DFT results

Task: estimate the HISS result for Ag<sub>2</sub>SiSeTe<sub>2</sub> (space group No. 36).
Answer: electron effective mass m* 0.16 m₀

Q: What does r2SCAN give for AgP<sub>3</sub>O<sub>8</sub> (space group No. 12)?
A: The electron effective mass m* is 0.55 m₀.

Task: estimate the LDA result for Zr4Au4AlGa3 (space group P-43m).
Answer: electron effective mass m* 0.36 m₀

Task: estimate the N12 result for LuLiS<sub>2</sub> (space group No. 141).
Answer: electron effective mass m* 0.38 m₀

Q: What does MS0 give for SnHf<sub>2</sub>Ca<sub>3</sub>N<sub>6</sub> (space group No. 12)?
A: The electron effective mass m* is 0.41 m₀.

Q: What does r2SCAN+D3(BJ) give for a sheet of Bi2Sb4SeTe8 (space group C2/m) (1 layer)?
A: The electron effective mass m* is 0.11 m₀.

Q: What does r2SCAN+D3(BJ) give for Ga<sub>4</sub>In<sub>3</sub>ScO<sub>12</sub> (space group No. 12)?
A: The electron effective mass m* is 0.26 m₀.

Q: What does HISS+SOC give for MgHg2SeTe2 (space group Cm)?
A: The electron effective mass m* is 0.08 m₀.